Calculated properties

At the r2SCAN+D4 level, 3R-MoS$_2$ (#160) shows a G of 38 GPa and a Young's modulus of elasticity of 92 GPa. Measurements on MoS2 (phase not stated) find a Young's modulus of 270 GPa (2D material).